crystal & case & method & remark & final-state (FS) bond length of the new Zn–S bond [Å] \\
\hline
ZnO(0001) (wurtzite, hydroxylated, bridging OH 5.6/nm²) & reaction OH* + BuSH → SBu* + H2O (BuSH = butanethiol), lateral cell area: 1.08 nm² & r2SCAN+rVV10 & the polar slab has an unscreened field & 2.27 \\